{"compound": "tetragonal K2Mg2AsSb", "space_group": "P4mm, #99", "method": "GGA-PBEsol", "bulk modulus [GPa]": 26}
{"compound": "orthorhombic TiRh(010) slab", "space_group": "Cmcm, #63", "system": "9.3 Å film", "method": "mBEEF", "work function [eV]": 4.22}
{"compound": "orthorhombic CaIrInGa2Al", "space_group": "Pmma, #51", "method": "GGA-PBEsol", "density of states within about 0.4 eV of the Fermi level [states/eV per atom]": 0.267}
{"compound": "Ga6AlN7", "space_group": "I-4m2", "system": "C substituting for N (site 2 of 4), 14.3% C", "method": "AK13", "remark": "doubtful: the moment doesn't fit the electron count, so bands are partly filled on this k-mesh", "calculated widest gap near the Fermi level [eV]": 0.894, "calculated gap between filled and empty levels [eV]": 0.000}